Computed values

Crystal; Case; Theory; Remark; Result
step in which adsorbed N2H4 and adsorbed O react to give adsorbed NH2NH and adsorbed OH on W(110); -; optB88-vdW//rev-vdW-DF2; "the same calculation in rev-vdW-DF2 missed its lab check; the barrier may be too low, as DFT didn't follow the whole path"; E_act vs. separately adsorbed reactants 0.59 eV
reaction MoO2Cl2* + SiI3* → MoO2Cl* + SiClI3* on the Si-terminated Mo3Si(110) surface; -; rev-vdW-DF2; "this method missed its lab check; close to its periodic image, so may depend on the cell's size; further bonds break past the saddle"; E_act vs. separately adsorbed reactants 0.82 eV
step in which adsorbed CNC(CH3)NC and adsorbed O react to give adsorbed CNC(CH2)NC and adsorbed OH on Rh(111); -; rev-vdW-DF2; this method missed its lab check; E_act vs. separately adsorbed reactants 1.56 eV
the reaction Co(CH3CH(CH2)CH3)Cl* + H* → CoCl* + CH3CH(CH3)CH3* on Al/Co-terminated CoAl(110); -; optB88-vdW//rev-vdW-DF2; "the same calculation in rev-vdW-DF2 missed its lab check; the program warned about an electronic state"; E_act vs. separately adsorbed reactants 0.87 eV
step in which adsorbed MoBr2 and adsorbed H react to give adsorbed MoBr and adsorbed HBr on Mo(110); -; r²SCAN+rVV10//rev-vdW-DF2; "the same calculation in rev-vdW-DF2 missed its lab check; probably too high; only an estimate, as no saddle converged; the top lies below the separated reactants or products"; E_act vs. separately adsorbed reactants 2.31 eV
Si2H6(a) + Cl(a) → SiH3SiH2(a) + HCl(a) step on the Si termination of TiSi(210) (axis lengths b < c < a); -; rev-vdW-DF2; "this method missed its lab check; an adsorbate has partly split; the barrier may be too low, as DFT didn't follow the whole path; the barrier may be far too high, as the path may not begin at the reactant's lowest pose"; E_act vs. separately adsorbed reactants 2.11 eV
reaction Al(N(CH3)2)2* + TiCpCl3* → Al(N(CH3)2)2Cl* + TiCpCl2* on Al-terminated γ-TiAl(110); -; optB88-vdW//rev-vdW-DF2; "the same calculation in rev-vdW-DF2 missed its lab check; close to its periodic image, so may depend on the cell's size; a lower minimum lies just before the saddle; the top lies below the separated reactants or products"; E_act vs. separately adsorbed reactants -0.27 eV
reaction Ru(EtCp)(dmpd)* + O* → Ru(CH3C(CH2)CHC(CH2)CH2)(EtCp)* + OH* on Ru(10-15); dmpd: 2,4-dimethylpentadienyl; RPBE//rev-vdW-DF2; "the barrier may be too low, as DFT didn't follow the whole path; the barrier may be far too high, as the path may not begin at the reactant's lowest pose"; E_act vs. separately adsorbed reactants 2.94 eV
the reaction TiCpCl3* + H* → TiCpCl2* + HCl* on Si-terminated C54-TiSi2(111); -; optB88-vdW//rev-vdW-DF2; "the same calculation in rev-vdW-DF2 missed its lab check; only an estimate, as no saddle converged"; E_act vs. separately adsorbed reactants 1.07 eV
the reaction CHC(O)CH2O* + O* → CHC(O)CHO* + OH* on Cu(111); -; rev-vdW-DF2; this method missed its lab check; E_act vs. separately adsorbed reactants 1.17 eV
step in which adsorbed C2H2 and adsorbed O react to give adsorbed CHC and adsorbed OH on Ir(211); -; RPBE//rev-vdW-DF2; -; E_act vs. separately adsorbed reactants 1.97 eV
step in which adsorbed CH3C(CH)O and adsorbed O react to give adsorbed CH3C(C)O and adsorbed OH on Co(0001); -; r²SCAN+rVV10//rev-vdW-DF2; the same calculation in rev-vdW-DF2 missed its lab check; E_act vs. separately adsorbed reactants 1.31 eV
reaction MoF5* + SiH3* → MoF4* + SiH3F* on Si-terminated hexagonal MoSi2(10-11); -; rev-vdW-DF2; "this method missed its lab check; the surface itself rearranges; the barrier may be too low, as DFT didn't follow the whole path"; E_act vs. separately adsorbed reactants 1.02 eV
Rh(CH2CHCH2)2* + H* → Rh(CH2CHCH2)* + CH3CHCH2* on RhAl(110) (Al/Rh termination); -; r²SCAN+rVV10//rev-vdW-DF2; the same calculation in rev-vdW-DF2 missed its lab check; E_act vs. separately adsorbed reactants 0.97 eV
reaction Al(CH3)2Cl2* + Ti(CH3)Cl2* → Ti(CH3)2Cl2* + Al(CH3)Cl2* on the Al-terminated Al3Ti(110) surface; -; RPBE//rev-vdW-DF2; "close to its periodic image, so may depend on the cell's size; only an estimate, as no saddle converged"; E_act vs. separately adsorbed reactants 1.10 eV
reaction Cu(Cp)* + H* → Cu* + CpH* on Al-terminated θ-CuAl2(001); -; optB88-vdW//rev-vdW-DF2; "the same calculation in rev-vdW-DF2 missed its lab check; the saddle is only one stage's, and another may be higher; DFT didn't follow the whole path"; E_act vs. separately adsorbed reactants 0.94 eV
reaction Ni(CH2CHCH2)(Cp)* + O* → Ni(cyclo[CCHCHCHCH])(CH2CHCH2)* + OH* on Ni(111); -; r²SCAN+rVV10//rev-vdW-DF2; "the same calculation in rev-vdW-DF2 missed its lab check; a lower minimum lies just before the saddle"; E_act vs. separately adsorbed reactants 0.86 eV
reaction Si2H6* + I* → SiH3SiH2* + HI* on Si-terminated TaSi2(10-12) precovered with 6.5 I per nm²; in-plane cell area 1.53 nm²; r²SCAN+rVV10//rev-vdW-DF2; "the same calculation in rev-vdW-DF2 missed its lab check on clean surfaces' barriers; the surface itself rearranges; an adsorbed state may be short-lived; the barrier may be too high, as the path starts above the reactants' lowest state; the layer rearranges into a higher form than its reference, and a lower one may exist; the search may have missed a lower arrangement of the layer; only an estimate, as no saddle converged"; "E_act vs. separately adsorbed reactants 2.85 eV; transition-state energy relative to the separately adsorbed products 2.08 eV"
elementary step *SiH4 + *Cl → *SiH3 + *HCl on the Si-terminated RhSi(011) surface (MnP structure, b < a < c); -; r²SCAN+rVV10//rev-vdW-DF2; the same calculation in rev-vdW-DF2 missed its lab check; E_act vs. separately adsorbed reactants 1.61 eV
*TaNF4 + *H → *TaNF3 + *HF step over N-terminated ε-phase TaN(10-11); -; r²SCAN+rVV10//rev-vdW-DF2; "the same calculation in rev-vdW-DF2 missed its lab check; a lower path, on which other bonds change too, may exist; a much lower path may exist; a reactant or product has no intact minimum"; E_act vs. separately adsorbed reactants 2.64 eV